{"compound": "quartz (SiO2)", "space_group": "P3_221", "system": "P substituting for O (P_O), charge 0, spin 1/2, about C1 symmetry, nucleus: O with 2 Si at 1.61 to 1.62 Å, 3.35 Å from the atom with the most spin", "method": "HSE06", "principal component of A(¹⁷O) with the smallest absolute value [MHz]": -7.71, "¹⁷O HFC principal value A_ii (second largest in magnitude) [MHz]": -7.74, "principal component of A(¹⁷O) with the largest absolute value [MHz]": -12.6, "core contribution to the ¹⁷O Fermi contact term [MHz]": 1.01}
{"compound": "m-HfO2", "system": "Si-vacancy pair (Si_Hf–V_O), charge +1, spin 1/2, on the O site with 3 Hf at a mean 2.08 Å, about C1 symmetry, nucleus: O with 3 Hf at 2.04 to 2.11 Å, 3.53 Å from the atom with the most spin", "method": "HSE06", "remark": "this charge is never the stable one", "principal component of A(¹⁷O) with the smallest absolute value [MHz]": -9.58, "¹⁷O HFC principal value A_ii (second largest in magnitude) [MHz]": -9.82, "principal component of A(¹⁷O) with the largest absolute value [MHz]": -21.6, "core contribution to the ¹⁷O Fermi contact term [MHz]": 2.78}